{"formula": "Al(N(CH3)2)Cl2* → AlCl2* + N(CH3)2* on the Al-terminated γ-TiAl(110) surface", "xc": "rev-vdW-DF2", "remark": "this method puts whole depositions too far uphill", "reaction energy for separately adsorbed reactants and products [eV]": 0.39}
{"formula": "Ru(C6H6)(chd)/purge/O3/purge cycle for thermal Ru ALD on Ru(0001)", "case": "doses: 10 Pa for 2 s then 100 Pa for 10 s, with 5 s purges, chd: 1,3-cyclohexadiene", "xc": "a mean-field microkinetic model on optB88-vdW//rev-vdW-DF2 (worse than guessing on published processes)", "remark": "this model missed its lab check; depends on steps whose barriers are unknown; the model has no sink for the precursor's carbon, so any that stays limits growth; self-limited growth, with solid RuO2 favoured", "net Ru deposition per ALD cycle at 300 °C [atoms/nm²]": 3.1}
{"formula": "a regular Si-Si bond near the interface of SiO2 on Si(001) (model 3)", "case": "1.6 Å into the Si from interface 1, total charge 0, reaction: Si-Si + HF → Si-F + H-Si", "xc": "r²SCAN", "remark": "one path at one site in one model; an end point may not be fully relaxed; not checked against measurements", "Ea (forward) [eV]": 1.79, "backward barrier [eV]": 2.03, "energy of the final state relative to the initial state [eV]": -0.24}
{"formula": "amorphous multicomponent oxide with In, Ga and Zn cations in a mole ratio of 1:3:2", "case": "O atom (neighbours Ga at 1.80 Å (which has 4 O), Zn at 1.94 Å (5 O), Zn at 1.95 Å (4 O); 2.33 Å from the defect) at interstitial H (charge 0; as H on metal; nearest metals Zn at 1.9 Å, Zn at 2.5 Å, Ga at 2.5 Å, Zn at 2.7 Å and Ga at 3.0 Å)", "xc": "r²SCAN", "remark": "a learned potential made the glass; the structure isn't a minimum in HSE06; this form is never the stable one in HSE06", "¹⁷O isotropic hyperfine coupling constant [MHz]": -24.9, "principal ¹⁷O hyperfine coupling constant of smallest magnitude [MHz]": -5.3, "intermediate-magnitude principal component of the oxygen-17 hyperfine interaction [MHz]": -5.8, "largest-magnitude principal component of the oxygen-17 hyperfine interaction [MHz]": -63.4}
{"formula": "HfSiO4", "sg": "I41/amd", "case": "vacancy of Si, net spin 2 μB at charge -2 and 1 μB at charge -3", "xc": "HISS", "remark": "one charge is never the lowest (negative U); the spin is unsure", "mass-weighted displacement ΔQ between charge states -2 and -3 [amu^½ Å]": 4.64, "ΔR_max between charge states -2 and -3 [angstrom]": 0.27}
{"formula": "Ge–Si bond cleavage in GeH(GeH3)2-SiH3 (a cluster model of SiGe) by F⁻ in aqueous solution", "case": "3 further explicit waters, etchant at 1 mol/L, direct path with no adduct", "xc": "r2SCAN-D4/SMD//B3LYP-D4", "remark": "this method missed its lab check; ωB97M-V's barriers for Ge and SiGe are far above those from measured etch rates", "Gibbs free energy barrier at 25 °C (largest rise from the reactants or any preceding minimum) [kJ mol⁻¹]": 180.3, "per-bond log10 TST rate (rate in s⁻¹) for 1 M etchant at T = 25 °C": -18.8}
{"formula": "monoclinic ZrO2", "sg": "P21/c", "case": "Ge on Zr's site next to a vacancy of O, charge +2, on the O site with 3 Zr at 2.05 to 2.16 Å", "xc": "r²SCAN", "remark": "such values missed their lab check", "initial-state O 1s core-level shift ΔEB with respect to the perfect crystal for the atom at 1.5 Å from the defect centre [eV]": 1.07, "initial-state O 1s core-level shift ΔEB with respect to the perfect crystal for the atom at 1.7 Å from the defect centre [eV]": 0.90, "initial-state O 1s core-level shift ΔEB with respect to the perfect crystal for the atom at 2.0 Å from the defect centre [eV]": 0.75, "initial-state O 1s core-level shift ΔEB with respect to the perfect crystal for the atom at 2.7 Å from the defect centre [eV]": -0.15, "initial-state O 1s core-level shift ΔEB with respect to the perfect crystal for the atom at 2.9 Å from the defect centre [eV]": 0.88, "O 1s binding energy shift from the defect-free crystal in the initial-state approximation, for one atom 3.1 Å from the defect centre (lower value of 2 site types at this distance) [eV]": 0.23}
{"formula": "hexagonal lanthana", "sg": "P-3m1, no. 164", "case": "Er atom occupying a La lattice site (Er_{La})", "xc": "r²SCAN", "nearest-neighbour Er–O distance, charge state +2 [angstrom]": 2.15, "erbium displacement from the lattice site in the +2 charge state [angstrom]": 0.36, "nearest-neighbour Er–O distance, charge state 0 [angstrom]": 2.20, "erbium displacement from the lattice site in the 0 charge state [angstrom]": 0.13, "nearest-neighbour Er–O distance, charge state -1 [angstrom]": 2.17, "erbium displacement from the lattice site in the -1 charge state [angstrom]": 0.13}